Computed values

crystal & symmetry & system & method & theoretical band gap of the band structure used [eV] \\
\hline
CaTi2O5 & Cmcm & temperature: 300, carriers: holes, doping: 19 & r2SCAN & 4.09 \\